First-principles data

KRb3AuICl2 in Pm by r2SCAN → V/N 39.7 Å^3/atom
Sr$_{3}$Al$_{2}$As$_{3}$P in C2, +1.2% uniaxial strain along [100] by HSE06 → theoretical direct band gap 1.844 eV, total energy per atom referenced to zero strain 0.908 meV atom⁻¹, σ (uniaxial, tension positive) 0.912 GPa
Hf$_{2}$TiCoV$_{4}$Ge$_{4}$ in Amm2 by r2SCAN → V/N 15.5 Å^3/atom
BeHg$_{3}$S$_{4}$ in I$\bar{4}$2m, +1% biaxial strain in the (001) plane by HISS → lowest ω$_{opt}$(Γ) (< 0 if imaginary) 38.01 cm⁻¹
MgNi$_{3}$S$_{4}$ in P$\bar{4}$3m by MACE-MPA-0 (machine-learned potential) (remark: without LO-TO splitting) → highest-frequency Γ mode without LO–TO splitting 424 cm⁻¹
Na2GaF5 in P4/mmm by PBEsol+D3(BJ) → electron effective mass m* 0.58 m_0
MgAl$_{2}$GeN$_{4}$ in I$\bar{4}$2m by PBEsol → electron effective mass m* 0.34 m_0
LiAlTe$_{2}$ (lithium aluminum telluride) in P$\bar{3}$m1 by PBEsol → orientationally averaged effective hole mass (harmonic average) 0.334 m_0, Voigt–Reuss–Hill shear modulus 23.34 GPa, Young's modulus (Voigt–Reuss–Hill average) 58.81 GPa, elastic stiffness constant C$_{11}$ 90.44 GPa, elastic stiffness constant C$_{12}$ 33.64 GPa
MnFeS$_{2}$ in P$\bar{4}$m2 by rVV10 (remark: doubtful) → elastic stiffness constant C$_{12}$ 29.13 GPa, elastic stiffness constant C$_{13}$ 18.23 GPa, elastic stiffness constant C$_{33}$ 32.22 GPa, elastic stiffness constant C$_{44}$ 10.30 GPa, highest spin moment of any atom 2.880 μB, ν (Hill average) 0.240
Mg2LaAs2 in P-3m1 by BLYP (remark: without LO-TO splitting) → highest-frequency Γ mode without LO–TO splitting 249 cm⁻¹
Ta$_{5}$Pt$_{3}$ in Cmmm by HSE06 → theoretical electronic band gap 0.00 eV
ZnCdSi$_{2}$As$_{4}$ in I$\bar{4}$ by PBEsol → orientationally averaged effective hole mass (harmonic average) 0.152 m_0, Voigt–Reuss–Hill shear modulus 37.52 GPa, Young's modulus (Voigt–Reuss–Hill average) 95.68 GPa, elastic stiffness constant C$_{11}$ 107.1 GPa, elastic stiffness constant C$_{12}$ 51.74 GPa
Ta$_{3}$Co$_{3}$Rh$_{2}$ in Amm2 by r2SCAN+rVV10 → enthalpy of formation -0.22 eV atom⁻¹
HgCd$_{4}$SeTe$_{4}$ in R3m, +0.75% biaxial strain in the (0001) plane by SevenNet-l3i5 (machine-learned potential) → total energy per atom referenced to zero strain 0.797 meV atom⁻¹, average in-plane stress (tensile positive) 0.479 GPa
MoCo$_{2}$NiAl$_{2}$ in I4mm by SevenNet-l3i5 (machine-learned potential) → V/N 12.4 Å^3/atom
IrAl in P3m1, on the lattice of NiAl by r2SCAN → average nearest-neighbor distance 2.434 Å, mean distance between the iridium site and the 12 closest atoms 2.623 Å